1. MoNb4CN4 [No. 156]: MACE-MPA-0 (machine-learned potential) Voigt–Reuss–Hill shear modulus 135.2 GPa, VRH Young's modulus 361.1 GPa, single-crystal elastic constant C11 566.4 GPa, single-crystal elastic constant C12 267.9 GPa, single-crystal elastic constant C13 230.6 GPa, single-crystal elastic constant C33 694.5 GPa
2. La2Al2Se [No. 166]: PET-MAD-S 1.6 (machine-learned potential) Voigt–Reuss–Hill shear modulus 33.99 GPa, VRH Young's modulus 86.05 GPa, single-crystal elastic constant C11 112.2 GPa, single-crystal elastic constant C12 38.43 GPa, single-crystal elastic constant C13 41.26 GPa, single-crystal elastic constant C33 87.92 GPa
3. NbCo4Al [No. 216]: MACE-MPA-0 (machine-learned potential) Voigt–Reuss–Hill shear modulus 69.44 GPa, VRH Young's modulus 187.0 GPa, single-crystal elastic constant C11 279.6 GPa, single-crystal elastic constant C12 164.1 GPa, single-crystal elastic constant C44 78.53 GPa, Poisson's ratio (Voigt–Reuss–Hill average) 0.346
4. Ni3Rh [Pm-3m]: PET-OMat-S (machine-learned potential) Voigt–Reuss–Hill shear modulus 90.80 GPa, VRH Young's modulus 236.3 GPa, single-crystal elastic constant C11 267.7 GPa, single-crystal elastic constant C12 162.9 GPa, single-crystal elastic constant C44 131.2 GPa, Poisson's ratio (Voigt–Reuss–Hill average) 0.301
5. ordered Sn0.25Ge0.125Si0.625 [No. 6]: r2SCAN Voigt–Reuss–Hill shear modulus 48.26 GPa, VRH Young's modulus 118.6 GPa, Poisson's ratio (Voigt–Reuss–Hill average) 0.229, Vickers hardness predicted by an empirical model 7.288 GPa, vL (polycrystal) 5.916 km/s, polycrystalline shear wave velocity 3.509 km/s
6. ordered SrMnSn0.75Ge0.25 [No. 107]: PET-OMat-S (machine-learned potential) (remark: not the ground state) Voigt–Reuss–Hill shear modulus 21.82 GPa, VRH Young's modulus 54.08 GPa, frequency of the highest optical mode at Γ in the computed cell 180.1 cm⁻¹, Poisson's ratio (Voigt–Reuss–Hill average) 0.239, vL (polycrystal) 3.560 km/s, polycrystalline shear wave velocity 2.084 km/s
7. Sc2CaSnO6 [R3]: MACE-MPA-0 (machine-learned potential) Voigt–Reuss–Hill shear modulus 68.74 GPa, VRH Young's modulus 178.2 GPa, single-crystal elastic constant C11 257.4 GPa, single-crystal elastic constant C12 119.0 GPa, single-crystal elastic constant C13 88.73 GPa, single-crystal elastic constant C33 213.7 GPa
8. HgZnSSe [R3m]: PET-MAD-S 1.6 (machine-learned potential) Voigt–Reuss–Hill shear modulus 20.27 GPa, VRH Young's modulus 54.40 GPa, single-crystal elastic constant C11 86.06 GPa, single-crystal elastic constant C12 41.91 GPa, single-crystal elastic constant C13 39.34 GPa, single-crystal elastic constant C33 103.6 GPa